Relaxed structures from a DFT study of the reaction CCHC* → CHC* + C* on Rh(111) precovered with 6.0 N per nm²

They can include metastable forms and reference structures, such as a clean host or a free molecule. Learned potentials proposed many of the starting structures, and made any amorphous part.

A slab (N6Rh64), relaxed in rev-vdW-DF2 with the first 32 atoms held:
70
Lattice="10.7803 0 0 -5.3901 9.336 0 0 0 22.5" pbc="T T F"
Rh 0 1.556 6
Rh 2.695 1.556 6
Rh 5.39 1.556 6
Rh 8.085 1.556 6
Rh -1.347 3.89 6
Rh 1.347 3.89 6
Rh 4.043 3.89 6
Rh 6.738 3.89 6
Rh -2.695 6.224 6
Rh 0 6.224 6
Rh 2.695 6.224 6
Rh 5.39 6.224 6
Rh -4.043 8.558 6
Rh -1.348 8.558 6
Rh 1.348 8.558 6
Rh 4.043 8.558 6
Rh 1.347 0.778 8.2
Rh 4.043 0.778 8.2
Rh 6.738 0.778 8.2
Rh 9.433 0.778 8.2
Rh 0 3.112 8.2
Rh 2.695 3.112 8.2
Rh 5.39 3.112 8.2
Rh 8.085 3.112 8.2
Rh -1.347 5.446 8.2
Rh 1.347 5.446 8.2
Rh 4.043 5.446 8.2
Rh 6.738 5.446 8.2
Rh -2.695 7.78 8.2
Rh 0 7.78 8.2
Rh 2.695 7.78 8.2
Rh 5.39 7.78 8.2
Rh 5.396 0.002 10.342
Rh 4.052 2.34 10.345
Rh 6.734 2.343 10.335
Rh 4.043 6.991 10.335
Rh -2.7 9.333 10.347
Rh 1.341 2.338 10.373
Rh 9.429 2.335 10.361
Rh -2.688 4.671 10.373
Rh 0 4.67 10.355
Rh 2.697 4.667 10.375
Rh 5.394 4.67 10.396
Rh -1.34 6.998 10.368
Rh 1.347 6.995 10.374
Rh 6.735 6.994 10.352
Rh 2.684 9.33 10.364
Rh 5.383 9.319 10.352
Rh -0.063 1.473 12.532
Rh -4.015 8.642 12.514
Rh 5.36 1.536 12.573
Rh 8.109 1.512 12.601
Rh -1.348 3.843 12.581
Rh 3.959 3.833 12.628
Rh 2.68 6.224 12.589
Rh -2.789 6.264 12.624
Rh 1.285 8.537 12.622
Rh -1.406 8.554 12.641
Rh 4.024 8.595 12.607
Rh 2.673 1.519 12.652
Rh 1.343 3.857 12.797
Rh 6.727 3.889 12.788
Rh -0.05 6.243 12.795
Rh 5.364 6.203 12.781
N 6.71 2.181 13.684
N 3.905 7.07 13.705
N 2.761 3.009 13.824
N -0.139 4.596 13.764
N 6.801 5.49 13.842
N -0.049 7.909 13.801
